Simulation summary

With PBEsol, we obtain for orthorhombic BaPd2Ge (space group Pmmn) a smallest principal value of the phonon-limited resistivity tensor at 300 K of 14.52 μΩ cm, a ratio of the resistivity along the least conductive direction to that along the most conductive of 18.53, a resistivity due to phonon scattering at 77 K, calculated with Ziman's formula of 4.81 μΩ cm, a phonon-limited TCR at 300 K of 0.35 % per K, an electron momentum relaxation time at 300 K (Drude model) of 14.9 fs and a ħω_p (PBEsol) of 3.73 eV. With DD-r2SCANH with spin-orbit coupling, we obtain for monoclinic CaLu2Te2Br4 (space group C2/m) a calculated energy gap of 3.28 eV.